DFT results

[r²SCAN] ScAs on AlN(000-1): interface energy = 1.95 J/m²